Calculated properties

trigonal Y$_{2}$ZrN$_{3}$ (P$\bar{3}$m1), at 12 GPa
functional: LDA
density of states N(E) averaged over approximately E$_{F}$ ± 0.2 eV: 0.179 states/eV per atom

cubic ordered V$_{3}$Ge$_{0.5}$Sn$_{0.5}$ (Pm$\bar{3}$)
functional: PET-OMat-S (machine-learned potential)
bulk modulus K: 152 GPa

monoclinic Na$_{2}$YSbO$_{4}$ (P2/m)
functional: PBEsol
lowest ω$_{opt}$(Γ) (< 0 if imaginary): -159.2 cm^-1
average ε$_{∞}$: 4.804
orientationally averaged refractive index in the long-wavelength limit: 2.192

Ni2B (I4/mcm), -2.4% uniaxial strain along [001]
functional: r2SCAN
lowest ω$_{opt}$(Γ) (< 0 if imaginary): 162.5 cm^-1

tetragonal Li$_{2}$GeMoN$_{4}$ (I$\bar{4}$), +1% biaxial strain in the (001) plane
functional: PET-OMAD-S (machine-learned potential)
lowest ω$_{opt}$(Γ) (< 0 if imaginary): 241.0 cm^-1

cubic Zr$_{3}$Ag (Pm$\bar{3}$n), on the lattice of Zr3Zn
functional: r2SCAN
density of states N(E) averaged over approximately E$_{F}$ ± 0.2 eV: 1.206 states/eV per atom

cubic ZrRuTe (F$\bar{4}$3m)
functional: LDA
average volume per atom: 20.0 Å³ per atom

tetragonal ordered Ba$_{0.5}$Sr$_{0.5}$Te (P4/mmm)
functional: DD-r2SCANH
calculated band gap: 2.96 eV

tetragonal ordered AuGa$_{0.5}$Al$_{0.5}$Se$_{2}$ (I$\bar{4}$2m)
functional: MACE-MPA-0 (machine-learned potential)
heat of formation: -0.39 eV atom⁻¹

cubic VMnAl$_{2}$ (F$\bar{4}$3m), -1% uniaxial strain along [110]
functional: PET-OMat-S (machine-learned potential)
lowest ω$_{opt}$(Γ) (< 0 if imaginary): 191.1 cm^-1

tetragonal Ca$_{2}$PdN$_{2}$ (I4/mmm)
functional: r2SCAN
ρ$_{ph}$(300 K) in the ab plane: 36.67 μΩ-cm
phonon-limited resistivity along the c axis at 300 K: 34.71 μΩ-cm
electron-phonon coupling parameter: 0.378
electronic MFP λ$_{e}$ (T = 300 K): 5.176 nm

cubic strontium fluorotitanate (Fm$\bar{3}$m), on the lattice of SrGeF6
functional: LDA
calculated min. direct gap: 4.920 eV

L12 TiNi$_{3}$ (Pm$\bar{3}$m)
functional: HSE06
elastic constant C$_{44}$: 125.7 GPa
VRH Poisson's ratio: 0.295
longitudinal wave speed c$_{L}$ in a polycrystal: 6.495 km s⁻¹
v$_{t}$ (polycrystal): 3.502 km s⁻¹
θ$_{D}$^el: 518.1 K

trigonal TlGa$_{3}$Al$_{2}$As$_{6}$ (P3m1)
functional: r2SCAN+rVV10
remark: doubtful: it includes the strain energy of another functional's geometry
heat of formation: -0.36 eV atom⁻¹

tetragonal Mo$_{4}$Ag (I4/m)
functional: r2SCAN
out-of-plane (c-axis) ρλ product: 8.046 10⁻¹⁶ Ω m²

ZnN (F-43m)
functional: r2SCAN
heat of formation: 0.53 eV atom⁻¹

hexagonal SrAu$_{3}$Ga$_{2}$ (P6/mmm)
functional: LDA
average volume per atom: 19.9 Å³ per atom

B2 VRu, +3% biaxial strain in the (110) plane, other dimensions held
functional: HSE06
calculated band gap: 0.00 eV
lab value: unstrained VRu (CsCl type, Pm-3m): band gap 0 eV (a metal, no gap)

monoclinic LaAuSe$_{2}$ (C2/m), -3% biaxial strain in the (001) plane
functional: r2SCAN+D3(BJ)
elastic strain energy: 9.537 meV atom⁻¹
mean biaxial stress (tension positive): -1.754 GPa

tetragonal Ba$_{2}$PtSe (P4/mmm)
functional: PET-MAD-S 1.6 (machine-learned potential)
lowest ω$_{opt}$(Γ) (< 0 if imaginary): 42.44 cm^-1
lattice thermal conductivity (κ$_{xx}$ + κ$_{yy}$ + κ$_{zz}$)/3 at 300 K: 3.457 W/mK
κ$_{L}$ perpendicular to c at 300 K: 3.771 W/mK
phonon thermal conductivity along the c-axis at 300 K: 2.830 W/mK
isotropic average of the lattice thermal conductivity tensor at 300 K in the absence of isotopic disorder: 3.494 W/mK

W4Si7Ge (Imm2)
functional: PET-OMAD-S (machine-learned potential)
average volume per atom: 13.6 Å³ per atom

rhombohedral BaRh$_{2}$Ga (R$\bar{3}$m)
functional: r2SCAN
ρ(300 K): 48.2 μΩ-cm

tetragonal ZrSi$_{2}$Ge (I4/mmm)
functional: PET-OMAD-S (machine-learned potential)
heat of formation: -0.36 eV atom⁻¹

tetragonal Cu$_{2}$NiAl$_{3}$ (P4/mmm)
functional: r2SCAN
crystallographic density D$_{x}$: 5.916 g/cm^3
nearest-neighbor distance averaged over all atoms: 2.513 Å
lattice parameter a: 2.903 Å
cell parameter along the c axis: 8.883 Å
⟨d$_{NN}$⟩ (Cu site, 14-fold coordination): 2.717 Å

AuAgCl6 (P312), +1.12% shear strain between [0001] and [1-100]
functional: PBEsol
remark: without LO-TO splitting
highest-frequency Γ mode without LO–TO splitting: 301 cm^-1

cubic MgTiIrAl (F$\bar{4}$3m), +2.4% biaxial strain in the (001) plane, other dimensions held
functional: HSE06
calculated band gap: 1.49 eV

orthorhombic ordered Hf$_{0.5}$Zr$_{0.25}$Ti$_{0.25}$O$_{2}$ (Cmm2), -1.2% biaxial strain in the (001) plane
functional: PBEsol
remark: without LO-TO splitting
highest-frequency Γ mode without LO–TO splitting: 809 cm^-1

tetragonal Ti$_{2}$InSi (P4/mmm)
functional: PBEsol
average volume per atom: 16.2 Å³ per atom

tetragonal TaNb$_{2}$C$_{2}$ (P4/mbm)
functional: PBEsol+DMFT
maximum dynamically screened moment of a d shell in the paramagnetic state: 0.074 μB
max. instantaneous d moment: 1.665 μB
ratio of the quasiparticle effective mass to the band mass: 1.034

tetragonal Ba$_{3}$Ti$_{2}$S$_{6}$ (I4/mmm), +1% biaxial strain in the (001) plane
functional: r2SCAN
remark: doubtful
elastic strain energy: 2.111 meV atom⁻¹
mean biaxial stress (tension positive): 1.287 GPa

CsCl-type RhIn, +1.6% biaxial strain in the (110) plane, other dimensions held
functional: LDA
remark: without LO-TO splitting
highest-frequency Γ mode without LO–TO splitting: 177 cm^-1

Al3P2As (P3m1)
functional: TASK
direction-averaged hole mass m$_{h}$ (harmonic mean): 0.359 mₑ